At the r2SCAN ΔSCF on r2SCAN+rVV10 geometries level, a surface O atom (bonded to 3 Al, and to S of the adsorbate; 0.1 Å below the adsorbate-free surface's top heavy atom) beside reacted SF4 (split into F3S (on O) and F (on Al)) on clean α-Al$_2$O$_3$(0001) slab (at a coverage of 0.73/nm²) (remark: its lab check passed, but had no case like this; other products may be lower) shows a BE(O 1s) relative to E$_{vac}$ of the surface prior to adsorption (single-line experimental calibration) of 535.83 eV, a ΔBE(O 1s) vs. the substrate peak of 0.49 eV, an O 1s BE shift from the substrate line (initial-state part only) of 0.66 eV and a final-state (screening) contribution to the O 1s binding energy shift from the substrate line of -0.17 eV.
According to RPBE//rev-vdW-DF2, SiH$_2$Cl$_2$(a) → SiHCl$_2$(a) + H(a) on Si-terminated NiSi$_2$(111) predosed to a coverage of 8.7 Cl atoms/nm² (in-plane cell area 1.15 nm²) (remark: not checked against measurements; the surface itself rearranges; an adsorbed state may be short-lived) has an energy of reaction with all species adsorbed separately of 1.87 eV.
According to r2SCAN+rVV10, Sr-substituted polar orthorhombic Hf$_{0.5}$Zr$_{0.5}$O$_2$ with Sr on 3.12% of cation sites and 1.56% of the O sites vacant to compensate it ((111) film, +3% biaxial strain, Zr$_{16}$Hf$_{15}$SrO$_{63}$ SQS cell, homogeneous polarization switching with polar and spacer layers interchanged) (remark: not checked against measurements) has a polarisation switching barrier of 54.7 meV per formula unit, an energy of the switched state relative to the initial state, with the dopant sites unchanged of 7.3 meV per formula unit, a switched charge density along c divided by two (P$_s$) of 40.5 μC/cm² and a P$_s$ along the film normal of 22.8 μC/cm².
At the r2SCAN+rVV10 on rescaled r2SCAN geometries level, vacancy-trapped bromine in Pd in Fm$\bar{3}$m, #225 (equilibrated vacancies, P_HBr = P_H$_2$ = 1 bar, provided no compound phase forms) (remark: not checked against measurements; run without spin, though r2SCAN would give the crystal moments) shows a common logarithm of the equilibrium Br-to-host atom ratio in solid solution at 100 °C of -24.8, a common logarithm of the equilibrium Br-to-host atom ratio in solid solution at 400 °C of -15.4 and a common logarithm of the equilibrium Br-to-host atom ratio in solid solution at 800 °C of -10.9.
At the RPBE//rev-vdW-DF2 level, CH$_3$CH$_2$I(ads) → C$_2$H$_5$(ads) + I(ads) on Rh(111) at a F precoverage of 9.9 nm⁻² (in-plane cell area 1.01 nm²) (remark: any barrier to entering the layer is left out) shows an energy of the activated complex relative to the reactant in the gas phase of 0.17 eV.
According to HSE06 on r2SCAN geometries, an O atom (bonded to 1 In and 2 Ga at 1.84 to 2.14 Å) in amorphous 1:3:6 indium-gallium-zinc oxide (quenched structure 6, no defects) (remark: such values missed their lab check; a learned potential made the glass) has a ¹⁷O C_Q of 5.43 MHz.
At the optB88-vdW level, P in Cmce, #64 (A17 type, a < c < b, [100] tensile loading with all other stress components relaxed) (remark: not checked against measurements; in r2SCAN+rVV10 an instability sets in before the peak) shows an engineering strain corresponding to the ideal tensile strength of 25 %.
At the DD-r2SCAN level, an iron interstitial defect ($\mathrm{Fe_{i}}$) in zincblende GaAs (total magnetic moment 4 μB for q = +2 and 3 μB for q = +1, metastable configuration at q = +1) (remark: such values missed their lab check) shows an E$_{em}$ for electron capture at q = +2 (vertical, if radiative) of 0.87 eV, a vertical photoionization energy for electron emission from charge state +1 of 1.18 eV, a vertical emission energy for radiative hole capture at charge state +1 of 0.17 eV and a vertical photoionization energy for hole emission from charge state +2 of 0.47 eV.
At the HSE06 on r2SCAN geometries level, a Zn atom (bonded to 3 O at 1.87 to 1.90 Å) in amorphous 3:1:1 indium-gallium-zinc oxide (quenched structure 5, no defects) (remark: such values missed their lab check; a learned potential made the glass) shows a ⁶⁷Zn quadrupole coupling C_Q (eQV_zz/h) of 54.6 MHz.
According to r2SCAN ΔSCF on r2SCAN+rVV10 geometries, an N atom (in C8H25HfN4; bonded to 2 C and Hf; one of 3 alike) of reacted Hf(NMe2)4 (turned into C8H25HfN4 (with H from the slab, on F)) on GaN(10-10), with one F on each top Ga and one H on each top N (at a coverage of 1.01/nm²) (remark: not checked against measurements; other products may be lower) has a N 1s binding energy minus that of N bonded to 2 C and one Hf in Hf(NMe2)4 gas of 0.65 eV, a N 1s binding-energy shift excluding final-state relaxation (reference: N bonded to 2 C and Hf in the gas-phase Hf(NMe2)4 precursor) of 1.52 eV and a N 1s binding-energy shift due to final-state effects, relative to nitrogen bonded to 2 C and Hf in gaseous tetrakis(dimethylamido)hafnium of -0.87 eV.
At the LAK on r2SCAN geometries level, an O atom (bonded to 1 In and 4 Zn; 2.13 Å from the defect) at interstitial H (charge +1; as a hydroxyl; nearest metals Zn at 2.4 Å, In at 2.5 Å, Zn at 2.5 Å, In at 2.6 Å and Zn at 3.0 Å) in amorphous oxide of In and Zn in the atomic ratio 1:3 (remark: such values missed their lab check; a learned potential made the glass) shows a ¹⁷O C_Q of -2.48 MHz.
At the PBEsol ΔSCF on r2SCAN+rVV10 geometries level, an F atom (in C4F3; bonded to C; F-C 1.33 Å) of reacted hexafluorobutadiene (split into 3 × F (on La) and C4F3 (on La and O)) on pristine (0001) facet of hexagonal-phase La$_2$O$_3$ (at a coverage of 0.83/nm²) (remark: not checked against measurements; other products may be lower; a little less sure, as it converged slowly) shows a F 1s BE shift from gas-phase C$_4$F$_6$ F bonded to C with a 1.31 Å F–C bond of -2.14 eV.
At the HSE06-D3(BJ)//r2SCAN+rVV10 level, the reaction Hf* + 4 F* + Hacac(g) → Hf vacancy + HfF3(acac)(g) + HF(g) at a top Hf atom (originally bonded to 6 F; already out on the surface, 6.3 Å from its lattice site) on HfO$_2$($\bar{1}$11) (monoclinic, fluorinated surface, 18.3 F/nm²) (on a reconstructed surface, cell area 1.31 nm²) (remark: r2SCAN+rVV10 missed its lab check on which materials etch; the surface has many rebuilt forms, and lower ones may exist; the surface is metastable, as it has a lower form) shows an overall reaction energy per atom removed of 2.17 eV.
At the rev-vdW-DF2 level, an ordered monolayer of the phosphonic acid C12H24F3O3P (R-PO(OH)2 → RPO3H* + H*, R = 12,12,12-trifluorododecyl, H* on a surface anion) on bare (101) surface of anatase TiO$_2$ (remark: not checked against measurements; a small difference, which magnifies errors) shows a differential reaction energy per molecule from 2.58 to 3.45 molecules/nm² (negative = favorable) of -2.8 eV.
According to r2SCAN+rVV10//rev-vdW-DF2, the reaction SiHI3* → SiI3* + H* on Si-terminated HfSi(210) (axes b < c < a) (remark: the same calculation in rev-vdW-DF2 missed its lab check; an adsorbate has partly split; it probably has a faster way to split; only an estimate, as no saddle converged; further bonds break past the saddle) has a reaction barrier measured from the adsorbed reactant of 0.99 eV.
At the HISS level, a substitutional chlorine impurity (Cl_O) in an amorphous oxide of In and Ga in the atomic ratio 2:1 (O site, first-shell In at 2.08, 2.14, 2.15 and 2.40 Å in the undefected cell) (remark: a learned potential made the glass; not checked against measurements; one site in one model) shows a Fermi level, counted upwards from the conduction band minimum, at which the ion takes two electrons and parts into a neutral O vacancy and a distant ion (charge +1) of 0.19 eV.